DFT results

Q: What does PBEsol on rescaled r2SCAN geometries give for one fluorine atom introduced into the amorphous TiN structure (mean of per-cell values, equilibrium occupation probability of 0.5 for the minimum-energy site, ideal gaseous F2) (remark: not checked against measurements; the glass itself settled at a site, which makes this unsure; a most stable site has a host atom moved to another place, and a lower one may have been missed; a cell of the glass isn't fully settled; a learned potential made the glass)?
A: The log10 of the gas pressure in bar at 25 °C is -148.0, the log10 of the gas pressure in bar at 100 °C is -116.6 and the log10 of the gas pressure in bar at 400 °C is -61.1.

Task: estimate the PBEsol on rescaled r2SCAN geometries result for one sulfur atom introduced into the amorphous Ti35Al15N50 structure (over-cell mean, most stable site occupation 0.5 in equilibrium with triplet S2 treated as an ideal gas) (remark: not checked against measurements; a site's energy may be too low, if the glass itself settled; a most stable site has a host atom moved to another place, and a lower one may have been missed; the glass itself settled at a site, which makes this unsure; a learned potential made the glass).
Answer: log10 of the gas pressure in bar at 25 °C -87.6, log10 of the gas pressure in bar at 100 °C -68.0 and log10 of the gas pressure in bar at 400 °C -33.4

Task: estimate the DFT-r2SCAN result for one argon atom introduced into the amorphous TaN structure (mean over cells, most stable site half filled in equilibrium with ideal Ar gas) (remark: not checked against measurements; a most stable site has a host atom moved to another place, and a lower one may have been missed; a learned potential made the glass).
Answer: log10 of the gas pressure in bar at 25 °C 66.1, log10 of the gas pressure in bar at 100 °C 54.2 and log10 of the gas pressure in bar at 400 °C 33.0

Task: estimate the RPBE on rescaled r2SCAN geometries result for one bromine atom introduced into the amorphous Ti42Si8N50 structure (mean of per-cell values, equilibrium occupation probability of 0.5 for the minimum-energy site, ideal gaseous Br2) (remark: not checked against measurements; the glass itself settled at a site, which makes this unsure; a most stable site has a host atom moved to another place, and a lower one may have been missed; a cell of the glass isn't fully settled; a site's energy may be too low, if the glass itself settled; a learned potential made the glass).
Answer: log10 of the gas pressure in bar at 25 °C -8.9, log10 of the gas pressure in bar at 100 °C -5.2 and log10 of the gas pressure in bar at 400 °C 1.2

Q: What does PBEsol on rescaled r2SCAN geometries give for an extra O atom in amorphous Ta50C25N25 (mean over cells, most stable site half filled in equilibrium with ideal triplet O2 gas) (remark: not checked against measurements; a most stable site has a host atom moved to another place, and a lower one may have been missed; a learned potential made the glass)?
A: The log10 of the gas pressure in bar at 25 °C is -125.1, the log10 of the gas pressure in bar at 100 °C is -98.0 and the log10 of the gas pressure in bar at 400 °C is -50.1.

Task: estimate the PBEsol on rescaled r2SCAN geometries result for an extra F atom in amorphous Ta75Si25 (mean over cells, most stable site half filled in equilibrium with ideal F2 gas) (remark: not checked against measurements; a most stable site has a host atom moved to another place, and a lower one may have been missed; a learned potential made the glass).
Answer: log10 of the gas pressure in bar at 25 °C -64.6, log10 of the gas pressure in bar at 100 °C -49.8 and log10 of the gas pressure in bar at 400 °C -23.7

Task: estimate the RPBE on rescaled r2SCAN geometries result for one nitrogen atom introduced into the amorphous Ta4N structure (mean of per-cell values, equilibrium occupation probability of 0.5 for the minimum-energy site, ideal gaseous N2) (remark: not checked against measurements; a learned potential made the glass).
Answer: log10 of the gas pressure in bar at 25 °C -64.3, log10 of the gas pressure in bar at 100 °C -49.6 and log10 of the gas pressure in bar at 400 °C -23.5

Task: estimate the DFT-r2SCAN result for one oxygen atom introduced into the amorphous Cu50Ta50 structure (over-cell mean, most stable site occupation 0.5 in equilibrium with triplet O2 treated as an ideal gas) (remark: not checked against measurements; the glass itself settled at a site, which makes this unsure; a most stable site has a host atom moved to another place, and a lower one may have been missed; a learned potential made the glass).
Answer: log10 of the gas pressure in bar at 25 °C -131.3, log10 of the gas pressure in bar at 100 °C -103.0 and log10 of the gas pressure in bar at 400 °C -52.9